{"compound": "K3PdH5", "space_group": "P4/mbm", "system": "Sr substituting for K (10-fold site), 1 in 12", "method": "mTASK", "net spin magnetization integrated over the cell [Bohr magnetons]": 1, "largest atomic spin magnetic moment [Bohr magnetons]": 0.088}
{"compound": "HfZr2S6", "system": "Ta substituting for Hf in a sheet, 1 in 4", "method": "DFT-HSE06", "remark": "doubtful: the k-mesh, or the interpolation on it, may be too coarse", "net spin magnetization integrated over the cell [Bohr magnetons]": 1, "largest atomic spin magnetic moment [Bohr magnetons]": 0.288}
{"compound": "Ag2GeS3", "space_group": "Cmc21", "system": "Re substituting for Ge, 25% Re", "method": "DFT-r2SCAN", "net spin magnetization integrated over the cell [Bohr magnetons]": 1, "largest atomic spin magnetic moment [Bohr magnetons]": 0.502}
{"compound": "RhBO3", "space_group": "R-3c", "system": "Ru_{Rh}, 1 out of 8", "method": "AM05", "net spin magnetization integrated over the cell [Bohr magnetons]": 0.999, "largest atomic spin magnetic moment [Bohr magnetons]": 0.712}
{"compound": "InAl4BAs6", "space_group": "P3m1", "system": "Sn_{As} (site 4 of 6), 1 out of 24", "method": "DFT (LDA)", "remark": "doubtful: the moment doesn't fit the electron count, so bands are partly filled on this k-mesh", "net spin magnetization integrated over the cell [Bohr magnetons]": 0.779, "largest atomic spin magnetic moment [Bohr magnetons]": 0.167}
{"compound": "Ga7P3As4", "space_group": "R3m", "system": "V_{As}[0] (site 2 of 4), 42-atom supercell", "method": "DFT-r2SCAN", "remark": "doubtful: the moment doesn't fit the electron count, so bands are partly filled on this k-mesh", "net spin magnetization integrated over the cell [Bohr magnetons]": 0.625, "largest atomic spin magnetic moment [Bohr magnetons]": 0.062}
{"compound": "SrCaU2O8", "space_group": "P2/m", "system": "V_{U}[0] (site 1 of 2), 24-atom supercell", "method": "DFT-PBEsol", "net spin magnetization integrated over the cell [Bohr magnetons]": 2.001, "largest atomic spin magnetic moment [Bohr magnetons]": 0.705}
{"compound": "delafossite ScCuO2", "space_group": "R-3m", "system": "As substituting for Cu, 1 in 7", "method": "PBEsol+U", "net spin magnetization integrated over the cell [Bohr magnetons]": 2}
{"compound": "Sr2FeNiO6", "space_group": "Fm-3m", "system": "Cu_{Fe}, 1 out of 4", "method": "DFT-HSE06", "remark": "doubtful", "net spin magnetization integrated over the cell [Bohr magnetons]": 11.54}
{"compound": "U3Sb4", "space_group": "I-43d", "system": "Ge_{Sb}, 12.5% Ge-doped", "method": "r2SCAN+SOC", "remark": "doubtful: the moment doesn't fit the electron count, so bands are partly filled on this k-mesh", "net spin magnetization integrated over the cell [Bohr magnetons]": 11.91, "largest atomic spin magnetic moment [Bohr magnetons]": 2.051, "largest orbital moment magnitude on any atom [Bohr magnetons]": 1.371}
{"compound": "K3NaFe2O8", "space_group": "P-3m1", "system": "Os_{Fe}, 1 out of 4", "method": "LDA+U", "net spin magnetization integrated over the cell [Bohr magnetons]": 8, "largest atomic spin magnetic moment [Bohr magnetons]": 1.705}
{"compound": "In7RuSb8", "space_group": "P-4m2", "system": "pair in the far arrangement", "method": "TM", "remark": "doubtful", "net spin magnetization integrated over the cell [Bohr magnetons]": 0.499, "largest atomic spin magnetic moment [Bohr magnetons]": 0.111}
{"compound": "Sr4Hf3TiO12", "space_group": "P-1", "system": "V_{Sr}[0] (8-fold site), 40-atom supercell", "method": "DD-RSH-CAM", "remark": "doubtful", "net spin magnetization integrated over the cell [Bohr magnetons]": 2}
{"compound": "H2FePO5", "space_group": "C2/c", "system": "N substituting for O (next to 2 H), 3.33% N", "method": "r2SCAN+rVV10", "remark": "not the ground state; doubtful: the cell isn't fully relaxed", "net spin magnetization integrated over the cell [Bohr magnetons]": 29, "largest atomic spin magnetic moment [Bohr magnetons]": 4.071}
{"compound": "SrNiTeO6", "space_group": "P312", "system": "V_{O}[0], 27-atom supercell", "method": "PBEsol+SOC", "net spin magnetization integrated over the cell [Bohr magnetons]": 1.997, "largest atomic spin magnetic moment [Bohr magnetons]": 0.711, "largest orbital moment magnitude on any atom [Bohr magnetons]": 0.069}
{"compound": "Ag2ZnSiO4", "space_group": "Pc", "system": "Au_{Zn}, 1 out of 4", "method": "AM05+U", "net spin magnetization integrated over the cell [Bohr magnetons]": 0.930, "largest atomic spin magnetic moment [Bohr magnetons]": 0.259}
{"compound": "Tl2TeS3", "space_group": "Pnma", "system": "Zn_{Tl}, 1 out of 8", "method": "DFT-PBEsol", "remark": "doubtful", "net spin magnetization integrated over the cell [Bohr magnetons]": 0.334, "largest atomic spin magnetic moment [Bohr magnetons]": 0.093}
{"compound": "Mg2Y3CrS8", "space_group": "R-3m", "system": "Br substituting for S (next to 1 Mg and 3 Y), 1 in 16", "method": "WC", "net spin magnetization integrated over the cell [Bohr magnetons]": 7, "largest atomic spin magnetic moment [Bohr magnetons]": 3.498}
{"compound": "pentavanadium octasulfide (V5S8)", "space_group": "C2/m", "system": "Mo_{V} (site 2 of 3), 1 out of 10", "method": "DFT-HSE06", "remark": "doubtful", "net spin magnetization integrated over the cell [Bohr magnetons]": 13, "largest atomic spin magnetic moment [Bohr magnetons]": 1.955}
{"compound": "RhPt2ZnO6", "space_group": "Cmmm", "system": "Cu_{Pt}, 1 out of 6", "method": "DFT-PBEsol", "remark": "doubtful: the k-mesh, or the interpolation on it, may be too coarse", "net spin magnetization integrated over the cell [Bohr magnetons]": 0.498, "largest atomic spin magnetic moment [Bohr magnetons]": 0.384}
{"compound": "hafnon (hafnium silicate)", "system": "Al_{Si}, 25% Al-doped", "method": "DFT-r2SCAN", "net spin magnetization integrated over the cell [Bohr magnetons]": 1, "largest atomic spin magnetic moment [Bohr magnetons]": 0.131}
{"compound": "In2Al3P4Sb", "space_group": "Cm", "system": "Al_{P}[0] (next to 1 Al and 3 In), 30-atom supercell", "method": "DFT-r2SCAN", "remark": "doubtful: the moment doesn't fit the electron count, so bands are partly filled on this k-mesh", "net spin magnetization integrated over the cell [Bohr magnetons]": 0.808, "largest atomic spin magnetic moment [Bohr magnetons]": 0.130}
{"compound": "GaAl6Sb7", "space_group": "R3m", "system": "neutral Sb vacancy (site 2 of 7), 42-atom cell", "method": "mTASK", "net spin magnetization integrated over the cell [Bohr magnetons]": 1, "largest atomic spin magnetic moment [Bohr magnetons]": 0.115}
{"compound": "Ca4Sb2S", "space_group": "I-42d", "system": "Ca_{i}[0], 28-atom supercell", "method": "AM05", "remark": "doubtful", "net spin magnetization integrated over the cell [Bohr magnetons]": 0.006}
{"compound": "AcZn2PN4", "space_group": "I-42m", "system": "V_{N}[0], 32-atom supercell", "method": "DFT-r2SCAN", "net spin magnetization integrated over the cell [Bohr magnetons]": 1, "largest atomic spin magnetic moment [Bohr magnetons]": 0.052}
{"compound": "Cu2GaAlSe4", "space_group": "I-42m", "system": "Sn_{Al}, 1 out of 5", "method": "PBEsol+D3(BJ)", "remark": "doubtful: the moment doesn't fit the electron count, so bands are partly filled on this k-mesh", "net spin magnetization integrated over the cell [Bohr magnetons]": 0.627, "largest atomic spin magnetic moment [Bohr magnetons]": 0.066}
{"compound": "ZnRhF6", "space_group": "R-3", "system": "Mo_{Rh}, 1 out of 4", "method": "r2SCAN+rVV10", "net spin magnetization integrated over the cell [Bohr magnetons]": 2.969, "largest atomic spin magnetic moment [Bohr magnetons]": 0.641}
{"compound": "rhombohedral lithium niobate", "space_group": "R3c", "system": "Rh_{Nb}, 1 out of 8", "method": "DFT-r2SCAN", "net spin magnetization integrated over the cell [Bohr magnetons]": 2, "largest atomic spin magnetic moment [Bohr magnetons]": 0.916}
{"compound": "chalcopyrite copper gallium diselenide", "system": "Ti_{Cu}, 1 out of 8", "method": "DFT-r2SCAN", "remark": "doubtful: the moment doesn't fit the electron count, so bands are partly filled on this k-mesh", "net spin magnetization integrated over the cell [Bohr magnetons]": 2.333, "largest atomic spin magnetic moment [Bohr magnetons]": 1.506}
{"compound": "Cs2NaIrCl6", "space_group": "P-3m1", "system": "O_{Cl}, 1 out of 18", "method": "DFT-PBEsol", "net spin magnetization integrated over the cell [Bohr magnetons]": 1, "largest atomic spin magnetic moment [Bohr magnetons]": 0.428}
{"compound": "InRhF6", "space_group": "C2/m", "system": "V_{F}[0] (site 2 of 2), 32-atom supercell", "method": "TASK", "net spin magnetization integrated over the cell [Bohr magnetons]": 1, "largest atomic spin magnetic moment [Bohr magnetons]": 0.832}
{"compound": "NbSi7N8O4", "space_group": "P1", "system": "middle dopant pair", "method": "DFT (LDA)", "net spin magnetization integrated over the cell [Bohr magnetons]": 2, "largest atomic spin magnetic moment [Bohr magnetons]": 0.752}